Calculated properties

HSE run on Al3 As4 In1 (P-43m), Ca_{Al} defect, an ordered alloy (remark: not converged with the cell's size; not checked against measurements) finished: PL band width W(300 K) for electron capture by the 0 state = 0.29 eV
rev-vdW-DF2//r2SCAN+rVV10 run on GaAs(110) with one OH on each top Ga and one H on each top As, with adsorbed O2, coverage 0.74 per nm², intact (remark: not checked against measurements; the surface is metastable, as it has a lower form; a bond of the surface opens) finished: E_ad (negative values indicate attraction to the surface) = -0.71 eV
BEEF-vdW on rev-vdW-DF2 geometries run on pristine (111) facet of Al, ordered monolayer of the phosphonic acid C4H11O3P (R-PO(OH)2 → RPO3* + H2, R = butyl) (remark: this kind of calculation missed its lab check; at one density or more, the molecules pull a cation off the surface, and may etch it) finished: grafting density σ with minimum energy per molecule (σ = 3.63, 4.15 or 4.84) = 4.84 molecules/nm²
harmonic transition-state theory on optB88-vdW//rev-vdW-DF2 run on reaction ScCp3* → Sc(cyclo[CCHCHCHCH])Cp2* + H* on Al/Sc-terminated Al3Sc(111) precovered with 10.3 Sc per nm², 2.03 nm² cell (remark: the same calculation in rev-vdW-DF2 missed its lab check on clean surfaces' barriers; an adsorbed state may be short-lived; it may split as it lands; the barrier may be far too high, as the top wasn't joined to the reactant; no saddle, as the path falls straight to the products; may be too fast, as any rise to the separated fragments isn't counted; further bonds break past the saddle) finished: log10 of the forward rate constant in s⁻¹ at 200 °C = 9.9, log10 of the forward rate constant in s⁻¹ at 300 °C = 10.7, log10 of the forward rate constant in s⁻¹ at 400 °C = 11.2
r2SCAN+rVV10 run on Ge(100) 2×1 with both atoms of every dimer bearing one H, and Cl in place of 3.1 H per nm², 1.28 nm² cell finished: mean Bader charge before modification of surface Ge bonded to 1 Cl of the added atoms = 0.31 e, mean Bader charge of surface Ge bonded to 1 added Cl, after modification = 0.48 e, average backbond length to Ge before the modification for surface Ge bound to 1 of the added Cl (intact backbonds only) = 2.463 Å, mean d(Ge–Ge) of intact back bonds, post-modification, surface Ge with 1 added Cl = 2.468 Å
HSE06 on r2SCAN geometries run on a-In-Zn-O (cation ratio In:Zn = 2:1), O atom (of a hydroxyl; neighbours In at 2.21 Å (which has 6 O), In at 2.27 Å (5 O); H at 0.970 Å; 0.97 Å from the defect) at interstitial H (charge -1; as a hydroxyl; nearest metals Zn at 2.3 Å, In at 2.5 Å, In at 2.7 Å, In at 2.8 Å and In at 2.9 Å) (remark: such values missed their lab check; a learned potential made the glass; it may ionize in a larger cell; metals trap two of the electrons, and in HSE06 such forms are almost never as stable as charge +1) finished: electric quadrupole coupling constant C_Q of the O-17 nucleus = -6.07 MHz, electric field gradient asymmetry parameter = 0.69
r2SCAN+rVV10 run on α-cristobalite SiO2(101) with 4.9 single silanols per nm², gain peak (mostly the antisymmetric C-H stretch of CH2 bonded to two C; the lower in wavenumber of 2 such) in the infrared difference spectrum (after less before, reacting groups only, field normal to the surface, 20 cm-1 line width) of the step O-H* + Ir(MeCp)(chd) → O-Ir(chd)* + MeCpH (chd = 1,3-cyclohexadiene), 1.6 nm² cell (remark: not checked against measurements; the product may have lower forms) finished: IR intensity gain per cell, expressed as a single line of equal peak height = 3.2 km/mol
DD-PBE0 on HSE06 geometries run on rutile SnO2 (P42/mnm), Zn_{Sn}–Sb_{Sn}, charge 0, spin 1/2, about Cs symmetry, nucleus: Sn with 6 O at 2.02 to 2.10 Å, 4.8 Å from the atom with the most spin, mean of 2 alike (remark: the isotropic part lacks core polarization) finished: isotropic ¹¹⁹Sn hyperfine coupling constant A_iso = 12.5 MHz, axial component b of the tin-119 hyperfine tensor (A∥ = A_iso + 2b) = -0.86 MHz
r2SCAN+rVV10 run on pristine Ir(111) slab, band of the Hf-N stretch of N bonded to two C and Hf (mixed with the rock of CH3 bonded to N; one mode per cell) at the reacting site after the step Hf(NMe2)4 → Hf(NMe2)3* + NMe2*, 1.0 nm² cell (remark: the product may have lower forms) finished: avg. bond length (stretching bonds) = 2.050 Å, Cartesian spring constant between the bonded atoms along the internuclear axis = 15.8 eV/Å², contribution of the assigned motion to the band = 39 %
GGA-PBEsol run on wz-Zn0.67Mg0.33O with Sc and compensating vacancies on 8.33% and 4.17% of the cation lattice sites, respectively, stress-free, one quasi-random Zn26Mg16Sc4O48 cell, uniform polarization reversal through the layered hexagonal structure finished: c-axis spontaneous polarization, half the polarization change on switching = 66.0 μC/cm²
HSE06 ΔSCF on r2SCAN geometries run on a-In-Zn-O (cation ratio In:Zn = 5:1), metal atom (of those within 4 Å) whose 1s level changes most at interstitial H (charge +1) (remark: not checked against measurements; a learned potential made the glass; without the cell's charged background, about 0.2 eV higher per unit of positive charge; some sites include a lasting rearrangement of the glass) finished: In 3d XPS binding-energy shift from the element's average in the defect-free film (mean over 21 In-occupied sites) = 0.14 eV, ΔE_B(In 3d) relative to the In average in the defect-free film (minimum of 21 In sites) = -0.37 eV, In 3d chemical shift with respect to the average In 3d binding energy in the defect-free film, highest of 21 sites where that atom is indium = 0.45 eV, mean In 3d binding energy of the 3 sites bound to 4 O minus that of all In atoms in the defect-free film = 0.28 eV, mean In 3d binding energy of the 11 sites bound to 5 O minus that of all In atoms in the defect-free film = 0.25 eV, mean In 3d binding energy of the 7 sites bound to 6 O minus that of all In atoms in the defect-free film = -0.09 eV
harmonic transition-state theory on optB88-vdW//rev-vdW-DF2 run on reaction Ir(C2H4)2(Cp)* → Ir(C2H4)2* + (Cp)* on Si-terminated IrSi(011) (axes b < a < c) (remark: the same calculation in rev-vdW-DF2 missed its lab check on barriers; the barrier may be far too high, as the path may not begin at the reactant's lowest pose; DFT didn't follow the whole path) finished: log10 of the forward rate constant in s⁻¹ at 200 °C = 7.6, log10 of the forward rate constant in s⁻¹ at 300 °C = 8.8, log10 of the forward rate constant in s⁻¹ at 400 °C = 9.6, log10 of the reverse rate constant in s⁻¹ at 300 °C, per site at unit coverages = -4.0, log10 of the probability of reaction per surface impingement from the gas at 300 °C = 0.0
binary-encounter-Bethe (BEB) theory on G0W0 levels//ωB97X-D3(BJ) run on gaseous SH(OEt), name: ethoxohydridosulfur (remark: not checked against measurements) finished: total electron-impact ionization cross section at 10 eV = 0.0785 Å², total electron-impact ionization cross section at 12 eV = 0.500 Å², total electron-impact ionization cross section at 15 eV = 1.55 Å², total electron-impact ionization cross section at 20 eV = 4.02 Å², total electron-impact ionization cross section at 30 eV = 7.74 Å², total electron-impact ionization cross section at 50 eV = 10.8 Å²
rev-vdW-DF2 run on hydroxylated (1-102) face of α-Al2O3 with 4.1 singly coordinated and 4.1 multiply coordinated OH groups per nm², band of the umbrella of CH3 bonded to Si (3 modes per cell) at the reacting site after the step O-H* + SiMe3(NMe2) → O-SiMe3* + HNMe2, 1.2 nm² cell (remark: not checked against measurements; the product may have lower forms) finished: infrared intensity I_⊥ (per cell, field perpendicular to the surface plane) = 12 km/mol
r²SCAN run on Cd1 Te1 (F-43m), in hydrostatic tension finished: Cd-Te bond length (most elongated bond) at an average linear strain of 10% = 3.122 Å
ωB97M-V/C-PCM//B3LYP-D4 with no outer waters run on In(C2H3O2)2(H2O)4+ + C2H3O2- = In(C2H3O2)3(H2O)3 + H2O (aqueous), ligand, in any protonation state: acetate (remark: the same calculation in ωB97M-V/SMD missed its lab check) finished: log10 K_assoc at T = 25 °C = 15.2
ωB97M-V/SMD//B3LYP-D4 run on the aqueous cleavage of the Y-O bond of Y(OH)2(H2O)-OSi(OH)3 (a cluster model of a silicate of Y) by H2O2 (keeping its O-O bond), 3 further explicit waters, etchant at 1 mol/L, a path on which the metal first binds the new group (remark: this method missed its lab check; the change with temperature is unreliable; the metal has fewer neighbors than in many solids, so may react far more easily than its film; the metal may hold too few waters; ωB97M-V's barriers on metals are below measured ones; forms with a further bridge, which can be much lower, were left out) finished: Gibbs energy of activation at 80 °C taken as the largest increase from the reactants or any preceding minimum = 35.4 kJ/mol, lg(k/s⁻¹) per bond from Eyring theory at 80 °C and c(etchant) = 1 mol/L = 7.6
optB88-vdW//rev-vdW-DF2 run on reaction Ru(tmm)(CO)3* → Ru(CH2C(CH)CH2)(CO)3* + H* on Al-terminated RuAl(100) precovered with 5.0 C2H5 per nm², 1.61 nm² cell, tmm: trimethylenemethane (remark: the same calculation in rev-vdW-DF2 missed its lab check on clean surfaces' barriers) finished: activation energy from the adsorbed reactant = 2.49 eV, TS energy vs. gas-phase reactant = 1.96 eV
LAK with a full core hole on r2SCAN geometries run on a-In-Ga-O (cation ratio In:Ga = 3:1), O atom (of a hydroxyl; neighbours Ga at 2.00 Å (which has 6 O), In at 2.14 Å (6 O); H at 0.979 Å; 0.98 Å from the defect) at interstitial H (charge +1; as a hydroxyl; nearest metals Ga at 2.5 Å, In at 2.5 Å, Ga at 2.7 Å, In at 2.7 Å and Ga at 3.0 Å), 1 eV broadening, energy scale calibrated to ZnO's measured peak (remark: not checked against measurements; a learned potential made the glass; includes a lasting rearrangement of the glass) finished: cross section at the 1st of 2 maxima in the O K-edge NEXAFS spectrum = 1.33 Mb, X-ray absorption cross-section σ at the 2nd of 2 O K-edge peaks = 1.21 Mb
LAK on r2SCAN geometries run on a-Ga-Zn-O (cation ratio Ga:Zn = 1:1), O atom (bonded to 1 Ga and 2 Zn at 1.84 to 1.92 Å), defect-free, quenched sample 4 (remark: such values missed their lab check; a learned potential made the glass) finished: electric quadrupole coupling constant C_Q of the O-17 nucleus = 4.54 MHz
RPBE//rev-vdW-DF2 run on HCOOH adsorbed on Mo(321) precovered with 1.2 C6H6 per nm², 1.67 nm² cell (remark: the same calculation in rev-vdW-DF2 missed its lab check on clean surfaces) finished: adsorption energy, with more negative values meaning stronger binding = -1.07 eV
RPBE ΔSCF on r2SCAN+rVV10 geometries run on H/Ru(0001) (1 ML, fcc hollow), N atom (in a molecule with no bond to the surface; bonded to 2 C and Si; one of 2 alike) of intact adsorbed SiMe2(NMe2)2, coverage 0.99 per nm² (remark: its lab check passed, but had no case like this; at best metastable, as a reacted form is lower; the hole is probably overscreened in this small cell) finished: E_B(N 1s) (E_F = 0, calibrated to one experimental line) = 398.18 eV
PBEsol on rescaled r2SCAN geometries run on Ni2 Si1 (Pnma), isolated [100] nanowire with a diameter of 0.47 nm, made, 8 atoms per repeat, as Ni5Si3 (remark: this method missed its lab check on elements' work functions) finished: Φ = 4.70 eV
HSE run on LiNbO3-type LiTaO3, Au_{Ta} defect, with the pure elements as reservoirs (remark: a hybrid suits this metal reservoir poorly; not checked against measurements) finished: energy of formation for net charge 0 with the electron chemical potential at the VBM = 12.82 eV, energy of formation for net charge -1 with the electron chemical potential at the VBM = 15.47 eV, energy of formation for net charge -2 with the electron chemical potential at the VBM = 18.13 eV, energy of formation for net charge -3 with the electron chemical potential at the VBM = 21.64 eV, energy of formation for net charge -4 with the electron chemical potential at the VBM = 25.18 eV
DD-r2SCAN + one-dimensional multiphonon theory with HSE06 coupling run on m-HfO2, O_{i}–H_{i}, net spin 1 μB at charge -2 and 0 μB at charge -3, in a metastable form at charge -3 (remark: one charge is never the lowest (negative U); the pair isn't bound at some charges; the carrier changes its orbital on the way; one vibration describes it poorly; the host also self-traps holes; other routes probably dominate; such values missed their lab check badly, and real capture can be far faster) finished: direct nonradiative multiphonon hole capture cross section at T = 300 K, initial charge state -3 = 7.2e-20 cm²
HSE run on wurtzite GaN (P63mc), Ca on Ga's site next to Cd on Ga's site, charge +1, spin 3/2, about C1 symmetry, nucleus: Ga with 4 N at 1.91 to 1.95 Å, 4.09 Å from the atom with the most spin (remark: a state with opposed spins is lower; the ground state is unsure; the isotropic part lacks core polarization) finished: ⁶⁹Ga principal hyperfine coupling constant (smallest in magnitude) = -32.2 MHz, ⁶⁹Ga A-tensor eigenvalue of intermediate magnitude = -33.1 MHz, largest-magnitude principal value of the ⁶⁹Ga hyperfine tensor = -33.9 MHz
r2SCAN+rVV10 run on otherwise H-terminated Ge(001)-(2×1), reaction Br* + H* → HBr(g) (recombinative desorption) at neighbouring atoms of two dimers in one row (Ge-Br and Sn-H), 2.56 nm² cell (remark: the saddle may be that of another motion) finished: transition-state interatomic distance of the Br–H bond made in the reaction = 1.43 Å, TS bond length of the Sn–H bond that is cleaved = 4.16 Å, TS bond length of the Ge–Br bond that is cleaved = 2.95 Å, lower bound on ν‡ (imaginary mode, absolute value) = 128 1/cm
RPBE on r2SCAN geometries run on C1 Hf1 (Fm-3m), Si_{C} defect, rich limits set by the pure elements or spontaneous vacancies, ignoring other compounds (remark: not checked against measurements) finished: solution energy of Si under Hf-rich conditions, relative to bulk Si = 1.94 eV, solution energy of Si under C-rich conditions, relative to bulk Si = 3.06 eV
r2SCAN on r2SCAN+rVV10 geometries run on hydroxylated anatase TiO2(001), with 4.7 terminal OH per nm², Si atom (in Cl5Si2; bonded to 2 Cl and Si, and to O of the surface) of the adsorbed product of the step O-H* + Si2Cl6 → O-Si(SiCl3)Cl2* + HCl (SiCl3 = trichlorosilyl), coverage 0.78 per nm² (remark: the real surface's full reconstruction is left out; the product may have lower forms) finished: ground-state q_Bader(Si) = 2.34 e, Bader charge on Si in the core-hole state, including the charge of the hole = 1.69 e, number of electrons gained by the adsorbate on core-hole formation from Bader analysis, which overestimates the charge transfer = 0.25
HSE06//r2SCAN+rVV10 run on fluorinated (110) face of rutile-phase GeO2 with, per square nanometer, 5.6 terminal and 5.6 bridging fluorine atoms and an additional 1.9 adsorbed HF, reaction HF(g) → HF(surface, split or whole), 1.07 nm² cell (remark: not checked against measurements; sensitive to the slab's thickness) finished: mean reaction energy between zero coverage and this coverage = -0.22 eV, coverage-averaged reaction energy, 0.9 nm⁻² → this coverage = -0.26 eV
RPBE on rescaled r2SCAN geometries run on TiN (Fm-3m), interstitial P, P takes a site of N and pushes that atom out, under 1 bar of P2, if no compound forms (remark: not checked against measurements; the small cell strains the interstitial, raising its energy) finished: common logarithm of the equilibrium P-to-host atom ratio in solid solution at 100 °C = -101.0, common logarithm of the equilibrium P-to-host atom ratio in solid solution at 400 °C = -57.9, common logarithm of the equilibrium P-to-host atom ratio in solid solution at 800 °C = -37.9
r²SCAN run on a-In-Zn-O (cation ratio In:Zn = 1:1), In atom (with a share of the trapped electrons; neighbours O at 2.13, 2.16 and 2.22 Å; nearest metal In at 3.09 Å; 1.66 Å from the defect) at an O vacancy (charge 0; the missing O was bonded to 2 In and 2 Zn; nearest metals In at 1.7 Å, In at 2.0 Å, Zn at 2.1 Å, Zn at 2.5 Å and In at 3.6 Å) (remark: such values missed their lab check, which had only other elements; a learned potential made the glass; the sign means little, as η is near 1) finished: ¹¹⁵In NMR quadrupolar coupling parameter C_Q = -194 MHz, electric field gradient asymmetry parameter = 0.89